Calculated properties

La$_2$PdSn$_8$ (space group P4/mmm) | DFT (r2SCAN) | bulk resistivity times mean free path along the axis where the product is largest 18.6 ×10⁻¹⁶ Ω m²
BaYNiO$_4$ (space group I4mm) | r2SCAN+U | V$_{zz}$(Ni) 2.86 ×10²¹ V/m² | Ni-site field-gradient asymmetry parameter 0.00 | modulus of the nickel nuclear quadrupole coupling e²Qq/h 11.2 MHz | highest nuclear quadrupole resonance frequency of nickel 5.61 MHz
Ni$_3$TiSb$_2$(PO$_4$)$_6$ (space group R3) | r2SCAN+U | DOS effective mass m$_d$* of the conduction band 1.3 m_0 | effective density of states in the conduction band at 300 K 3.6e+19 cm⁻³ | splitting between the lowest CB and the next like-spin CB 1.33 eV | spin splitting between the conduction band edges 0.04 eV | hole effective mass 14 m_0 | valence band DOS mass 12 m_0
MgS (space group Pm-3n) | r2SCAN+SOC | spin-orbit split-off energy 0.019 eV | spin-orbit-induced spin splitting in the valence band 0.00 meV | k-linear spin-splitting coefficient of the valence band 0.00 eV Å | spin splitting Δ$_{CB}$ 0.00 meV | CB spin-splitting coefficient α 0.00 eV Å
Ta$_2$NbMo$_2$ (space group C2/m) | DFT (r2SCAN) | V$_{zz}$(Nb) -0.97 ×10²¹ V/m² | Nb-site field-gradient asymmetry parameter 0.35 | modulus of the niobium nuclear quadrupole coupling e²Qq/h 7.51 MHz | highest nuclear quadrupole resonance frequency of niobium 1.24 MHz
Au2GeTe (space group R-3m) | hybrid DFT (HSE06) | calculated VBM–CBM gap 0.00 eV
MgSiO$_3$ (space group Pna2$_1$) | DFT (r2SCAN) | silicon 3p occupation number per atom 0.9 | occupied Si 3p band centre relative to the VBM -4.35 eV | oxygen 2p occupation number per atom 5.3 | occupied O 2p band centre relative to the VBM -2.55 eV
Cu$_6$OF$_{11}$ (space group P1) | DFT (r2SCAN) | copper 3d occupation number per atom 9.1 | occupied Cu 3d band centre relative to the VBM -2.29 eV | oxygen 2p occupation number per atom 5.0 | occupied O 2p band centre relative to the VBM -2.60 eV | fluorine 2p occupation number per atom 5.7 | occupied F 2p band centre relative to the VBM -4.48 eV